low-density a-InGaZnO4 (ρ = 5.53 g/cm³), Zn atom (bonded to 5 O; 3.47 Å from the defect) at interstitial H (charge -1; as H on metal; nearest metals Zn at 1.6 Å, Zn at 1.7 Å, In at 2.3 Å, Ga at 3.3 Å and Zn at 3.5 Å)
functional: r2SCAN
remark: not checked against measurements; a learned potential made the glass; usually not the lowest form at this charge; without the cell's charged background, about 0.2 eV higher per unit of positive charge; with the core hole its sign may differ
initial-state ΔBE(Zn 1s) vs. the Zn mean in the defect-free film: -0.29 eV
initial-state chemical shift of the Zn 1s XPS binding energy from the same atom's defect-free value: 0.00 eV